Simulation summary

Calculations on L11 CuPt [#166] (at 20 GPa) with DFT-PBE (remark: doubtful) yield a mean density of states in a window of roughly ±0.2 eV centred on E_F of 0.380 states/eV per atom.
With WC, we obtain for Li2AuSn [F-43m] (at 4 GPa) a mean density of states in a window of roughly ±0.2 eV centred on E_F of 0.238 states/eV per atom and a mean Fermi velocity ⟨v_F⟩ of 10.92 10⁵ m/s.